First-principles data

[r2SCAN with HSE06's shift] amorphous 68.4HfO₂–20.4Nb₂O₅–11.2Ta₂O₅ (mol%) (remark: a learned potential made the glass): computed Tauc optical gap = 4.404 eV, refractive index (633 nm) = 2.098
[r2SCAN with HSE06's shift] amorphous Si50Al25Ba25 oxide (remark: a learned potential made the glass): computed Tauc optical gap = 6.068 eV, refractive index (633 nm) = 1.601
[r2SCAN with HSE06's shift] amorphous 68.8ZrO₂–20.1SiO₂–5.8La₂O₃–5.3HfO₂ (mol%) (remark: a learned potential made the glass): computed Tauc optical gap = 5.386 eV, refractive index (633 nm) = 2.053
[r2SCAN with HSE06's shift] amorphous Ta94Hf6 oxide (remark: a learned potential made the glass): computed Tauc optical gap = 4.668 eV, refractive index (633 nm) = 2.106
[r2SCAN with HSE06's shift] amorphous Hf₀.₈₄Al₀.₁₆O₀.₉₂N₀.₆₆₆ (remark: a learned potential made the glass): computed Tauc optical gap = 3.444 eV, refractive index (633 nm) = 2.329
[r2SCAN with HSE06's shift] amorphous 81SnO₂–16.4GeO₂–2.6Ga₂O₃ (mol%) (remark: a learned potential made the glass): computed Tauc optical gap = 2.301 eV, refractive index (633 nm) = 2.047
[r2SCAN with HSE06's shift] amorphous Si₀.₆Al₀.₄O₁.₄N₀.₂₆₇ (remark: a learned potential made the glass): computed Tauc optical gap = 5.932 eV, refractive index (633 nm) = 1.626
[r2SCAN with HSE06's shift] amorphous 35.1Al₂O₃–32.4MgO–32.4ZrO₂ (mol%) (remark: a learned potential made the glass): computed Tauc optical gap = 5.479 eV, refractive index (633 nm) = 1.840
[r2SCAN with HSE06's shift] amorphous Zr62La38 oxide (remark: a learned potential made the glass): computed Tauc optical gap = 5.145 eV, refractive index (633 nm) = 2.118
[r2SCAN with HSE06's shift] amorphous 30.5Sc₂O₃–47.3HfO₂–22.1Al₂O₃ (mol%) (remark: a learned potential made the glass): computed Tauc optical gap = 5.572 eV, refractive index (633 nm) = 1.996
[r2SCAN with HSE06's shift] amorphous 50.8TiO₂–36.2GeO₂–13Nb₂O₅ (mol%) (remark: a learned potential made the glass): computed Tauc optical gap = 4.221 eV, refractive index (633 nm) = 2.116
[r2SCAN with HSE06's shift] amorphous 77HfO₂–12TiO₂–11SiO₂ (mol%) (remark: a learned potential made the glass): computed Tauc optical gap = 4.463 eV, refractive index (633 nm) = 2.057
[r2SCAN with HSE06's shift] amorphous Hf81Al12Si7 oxynitride with 9% N (remark: a learned potential made the glass): computed Tauc optical gap = 4.562 eV, refractive index (633 nm) = 2.070
[r2SCAN with HSE06's shift] amorphous Sb28Ge19Te32Se21 (remark: a learned potential made the glass; this method failed a lab check: Tauc gap, between like materials): computed Tauc optical gap = 0.592 eV
[r2SCAN with HSE06's shift] amorphous 95.8SiO₂–4.2Na₂O (mol%) (remark: a learned potential made the glass): computed Tauc optical gap = 7.439 eV, refractive index (633 nm) = 1.465
[r2SCAN with HSE06's shift] amorphous Hf₀.₅₄Si₀.₂₅Al₀.₂₁O₁.₁₅₃N₀.₄₉₄ (remark: a learned potential made the glass): computed Tauc optical gap = 4.189 eV, refractive index (633 nm) = 2.087